Calculated properties

Crystal & Case & Functional & Remark & Result \\
\hline
non-crystalline Ga-Zn oxide of metal composition Ga:Zn = 1:1 & O atom (bonded to 2 Ga and 1 Zn; to 2 Ga and 2 Zn without the defect; 2.52 Å from the defect) at interstitial H (charge -1; as H on metal; nearest metals Zn at 1.6 Å, Zn at 2.2 Å, Zn at 2.4 Å, Zn at 2.8 Å and Ga at 2.8 Å) & r²SCAN & not checked against measurements; a learned potential made the glass; usually not the lowest form at this charge; includes a lasting rearrangement of the glass; without the cell's charged background, about 0.2 eV higher per unit of positive charge; with the core hole its sign may differ & O 1s XPS binding energy shift (initial-state approximation) referenced to the mean of all O sites in the defect-free film 0.10 eV; O 1s binding energy shift without final-state effects, relative to the same atom in the absence of the defect -0.51 eV \\
amorphous Ga-Zn oxide (Ga:Zn = 1:2) & O atom (bonded to 4 Zn; to 5 Zn without the defect; 3.67 Å from the defect) at interstitial H (charge +1; as a hydroxyl; nearest metals Zn at 2.5 Å, Zn at 2.5 Å, Zn at 2.5 Å, Zn at 2.8 Å and Zn at 2.8 Å) & r²SCAN & not checked against measurements; a learned potential made the glass; without the cell's charged background, about 0.2 eV higher per unit of positive charge; with the core hole its sign may differ & O 1s XPS binding energy shift (initial-state approximation) referenced to the mean of all O sites in the defect-free film 0.07 eV; O 1s binding energy shift without final-state effects, relative to the same atom in the absence of the defect -0.19 eV \\
amorphous In-Ga-Zn-O (In:Ga:Zn = 5:1:6) & O atom (neighbours Ga at 1.89 Å (which has 4 O), Zn at 1.96 Å (4 O), In at 2.24 Å (5 O), Zn at 2.27 Å (5 O)), defect-free, quenched sample 6 & r²SCAN & not checked against measurements; a learned potential made the glass & O 1s XPS binding energy shift (initial-state approximation) referenced to the mean of all O sites in the defect-free film 0.37 eV \\
amorphous In-Ga-Zn-O (In:Ga:Zn = 1:3:6) & O atom (bonded to 1 In and 2 Zn; 3.31 Å from the defect) at interstitial H (charge +1; as a hydroxyl; nearest metals Zn at 2.5 Å, Zn at 2.5 Å, Zn at 2.6 Å, Ga at 3.1 Å and In at 3.6 Å) & r²SCAN & not checked against measurements; a learned potential made the glass; includes a lasting rearrangement of the glass; without the cell's charged background, about 0.2 eV higher per unit of positive charge; with the core hole its sign may differ & O 1s XPS binding energy shift (initial-state approximation) referenced to the mean of all O sites in the defect-free film -0.53 eV; O 1s binding energy shift without final-state effects, relative to the same atom in the absence of the defect 0.12 eV \\